Calculated properties

BaGa₂Te₄ (Cccm), temperature: 300, grain: 50 by Boltzmann equation in PET-MAD, on a structure that the potential relaxed and DFT didn't -> share of the lattice thermal conductivity that is tunnelling between modes at 300 K by the Boltzmann equation in a learned potential 5 %, share of the heat-carrying phonons' scattering that is by four-phonon collisions at 300 K by the Boltzmann equation in a learned potential 8 %, free path beyond which half of the heat is carried at 300 K by the Boltzmann equation in a learned potential 22.1 nm, mean lattice thermal conductivity in grains of 50 nm at 300 K by the Boltzmann equation in a learned potential 0.98 W/(m K)
CsAgHg₃O₄ (P4̄2m), temperature: 300 by Boltzmann equation in PET-MAD, on a structure that the potential relaxed and DFT didn't -> share of the lattice thermal conductivity that is tunnelling between modes at 300 K by the Boltzmann equation in a learned potential 36 %, share of the heat-carrying phonons' scattering that is by four-phonon collisions at 300 K by the Boltzmann equation in a learned potential 18 %, free path beyond which half of the heat is carried at 300 K by the Boltzmann equation in a learned potential 4.7 nm